compound & space group & system & theory & remark & result \\
\hline
Rh5Zn & Cmmm & - & DFT-r2SCAN & - & Zn-site V$_{zz}$ 0.28 ×10²¹ V/m²; η$_{Q}$(Zn) 0.74; absolute value of eQV_zz/h at the zinc nucleus 0.833 MHz; Zn NQR frequency ν$_{NQR}$ (highest line) 0.230 MHz \\
monoclinic Ni$_{2}$Al & C2/m & - & DFT-r2SCAN & - & nickel 3d occupation number per atom 8.9; normalized first moment of the occupied Ni 3d projected density of states about E$_{F}$ -2.06 eV; aluminum 3p occupation number per atom 2.4; normalized first moment of the occupied Al 3p projected density of states about E$_{F}$ -4.33 eV \\
monoclinic C$_{3}$H$_{2}$Cl$_{3}$N$_{3}$ & P2$_{1}$/c & - & r2SCAN+rVV10 & - & b-axis hole effective mass 4.6 m0; m$_{h}$* along a 17 m0 \\
tetragonal Sr$_{2}$AuZn$_{4}$Ge$_{3}$ & P$\bar{4}$m2 & - & DFT-r2SCAN & metallic, and in good metals electrons carry most of the heat & K/μ 2.19; longitudinal sound velocity v$_{L}$ 3.95 km s⁻¹; sound velocity v$_{T}$ (shear mode) 2.11 km s⁻¹; average speed of sound 2.35 km s⁻¹; θ$_{D}$ 257 K; κ$_{ph}$,min 0.61 W/(m K) \\
tetragonal SrMg$_{2}$Bi$_{2}$ & I4/mmm & - & r2SCAN+rVV10 & - & convex hull distance ΔE$_{hull}$ 95 meV atom⁻¹; cohesive energy per atom 2.79 eV per atom; crystallographic density D$_{x}$ 6.01 g/cm3; ΔE$_{f}$ with SOC -0.630 eV per atom \\
orthorhombic CaFe$_{2}$O$_{4}$ & Pmmn & - & r2SCAN+U & - & electron effective mass m* 2.40 m0 \\
Tl2Cu2ZrSe4 & C2/m & - & DFT-r2SCAN & - & closest Cu–Se contact distance 2.42 angstrom; closest Zr–Se contact distance 2.73 angstrom; closest Tl–Se contact distance 3.21 angstrom \\
monoclinic La$_{3}$PtNTe & P2$_{1}$/m & - & r2SCAN+rVV10 & - & L* 57; CIE 1976 a* coordinate -2; b* coordinate in CIELAB colour space -6; chroma C* 6 \\
tetragonal ZrTi$_{4}$Fe$_{5}$ & P4/mmm & - & DFT-r2SCAN & - & wavelength of the reflectance dip 510 nm; dip reflectivity R$_{dip}$ 47 % \\
ScNi2In2 & P-3m1 & - & DFT-r2SCAN & metallic, and in good metals electrons carry most of the heat & K/μ 1.98; longitudinal sound velocity v$_{L}$ 4.93 km s⁻¹; sound velocity v$_{T}$ (shear mode) 2.71 km s⁻¹; average speed of sound 3.02 km s⁻¹; θ$_{D}$ 346 K; κ$_{ph}$,min 0.85 W/(m K) \\
Pd4AgB & Immm & - & DFT-r2SCAN & - & density of states at the Fermi level 0.29 per eV per atom \\
tetragonal MgPt$_{5}$Si & P4/mmm & - & DFT-r2SCAN & - & optical reflectivity R at 450 nm 62 %; optical reflectivity R at 550 nm 59 %; optical reflectivity R at 633 nm 56 %; optical reflectivity R at 650 nm 58 % \\
orthorhombic ScZr$_{5}$Rh$_{6}$ & Cmmm & - & DFT-r2SCAN & - & wavelength of the reflectance dip 490 nm; dip reflectivity R$_{dip}$ 33 % \\
CsNb6S8 & P-3 & - & DFT-r2SCAN & - & plasma energy ħω_p 2.19 eV; rms Fermi velocity ⟨v_F²⟩^(1/2) 5.07 ×10⁵ m/s; λ × ρ$_{0}$ 52.9 ×10⁻¹⁶ Ω m²; ω$_{p}$,min 0.51 eV; largest principal plasma frequency 3.73 eV; ρλ product along the best axis 18.3 ×10⁻¹⁶ Ω m² \\
Sr2LaTe3 & P-3m1 & - & r2SCAN+rVV10 & - & average Bader volume of Sr 20.4 Å^3; average Bader volume of La 25.3 Å^3; average Bader volume of Te 49.2 Å^3 \\
LaAu2Zn5 & Immm & - & DFT-r2SCAN & metallic, and in good metals electrons carry most of the heat & K/μ 3.92; longitudinal sound velocity v$_{L}$ 3.56 km s⁻¹; sound velocity v$_{T}$ (shear mode) 1.55 km s⁻¹; average speed of sound 1.76 km s⁻¹; θ$_{D}$ 197 K; κ$_{ph}$,min 0.53 W/(m K) \\
tetragonal Au$_{5}$InTe & P4/mmm & - & DFT-r2SCAN & - & DOS at E$_{F}$ with SOC 0.34 per eV per atom \\
rhombohedral Zr$_{3}$Co$_{7}$Ni$_{2}$ & R$\bar{3}$m & - & DFT-r2SCAN & - & magnetic moment at the Ni site 0.18 μ_B \\
Ba2MnAlTe5 & Cmc21 & - & r2SCAN+rVV10 & - & barium 5p occupation number per atom 6.0; normalized first moment of the occupied Ba 5p projected density of states about E$_{F}$ -13.03 eV; manganese 3d occupation number per atom 5.4; normalized first moment of the occupied Mn 3d projected density of states about E$_{F}$ -3.28 eV; aluminum 3p occupation number per atom 1.9; tellurium 5s occupation number per atom 1.8 \\
monoclinic Hf$_{2}$ZrFeIr$_{2}$Al$_{3}$ & Cm & - & DFT-r2SCAN & - & Fe spin moment magnitude (with SOC) 1.89 μ_B \\
monoclinic Na$_{3}$LiNp$_{2}$Se$_{6}$ & C2/m & - & r2SCAN+rVV10 & - & ⟨q$_{Bader}$⟩(Na) 0.86 e; ⟨q$_{Bader}$⟩(Li) 0.91 e; ⟨q$_{Bader}$⟩(Np) 1.92 e; ⟨q$_{Bader}$⟩(Se) -1.22 e \\
monoclinic Sr$_{2}$MoO$_{5}$ & C2/m & - & DFT-r2SCAN & - & average Bader volume of Sr 18.7 Å^3; average Bader volume of Mo 11.0 Å^3; average Bader volume of O 17.8 Å^3 \\
Sc2NbFe9 & R-3m & - & DFT-r2SCAN & - & ρ × λ (worst axis) 21.9 ×10⁻¹⁶ Ω m²; spin polarization of the current 18 % \\
tetragonal TaZn$_{2}$In & P4/mmm & - & DFT-r2SCAN & - & plasma energy ħω_p 5.03 eV; rms Fermi velocity ⟨v_F²⟩^(1/2) 8.57 ×10⁵ m/s; λ × ρ$_{0}$ 17.8 ×10⁻¹⁶ Ω m²; ω$_{p}$,min 4.96 eV; largest principal plasma frequency 5.17 eV; ρλ product along the best axis 16.6 ×10⁻¹⁶ Ω m² \\
tetragonal Ba$_{2}$Ag$_{4}$InGa$_{3}$ & P$\bar{4}$m2 & - & DFT-r2SCAN & - & ρ × λ (worst axis) 33.1 ×10⁻¹⁶ Ω m² \\
Sr4ScV3O12 & I4/mmm & - & r2SCAN+U & - & Θ$_{CW}$ 70 K \\
Pd12Ga3Al & P4/mmm & - & DFT-r2SCAN & - & closest Pd–Al contact distance 2.73 angstrom; smallest palladium–palladium separation d$_{min}$ 2.73 angstrom; closest Pd–Ga contact distance 2.74 angstrom \\
orthorhombic Ca$_{3}$Ni$_{6}$Sb$_{5}$ & Pmmn & 121Sb Mössbauer parameters & DFT-r2SCAN & - & average isomer shift relative to InSb 1.56 mm/s \\
Tl2HfBr5Cl & I4mm & - & r2SCAN+rVV10 & - & convex hull distance ΔE$_{hull}$ 10 meV atom⁻¹; cohesive energy per atom 3.67 eV per atom; crystallographic density D$_{x}$ 6.16 g/cm3; ΔE$_{f}$ with SOC -1.386 eV per atom \\
Zn4In2O7 & P63/mmc & - & r2SCAN shifted to the HSE06 gap & - & calculated absorption threshold measured from the band-gap energy 0.06 eV; threshold energy for direct absorption of 10 per micrometer 3.54 eV; α at 589 nm (direct transitions only) 0.00 per μm; ideal solar cell efficiency for a 0.5 μm thick absorber with direct absorption only 15.5 % \\
FeOF & P41212 & - & r2SCAN+U & - & net magnetic moment μ 0.00 μB/atom \\
orthorhombic Sn$_{2}$TeSe$_{3}$ & Pmn2$_{1}$ & 119Sn Mössbauer parameters & r2SCAN+rVV10 & - & mean isomer shift δ with respect to CaSnO$_{3}$ or SnO$_{2}$ 1.49 mm/s \\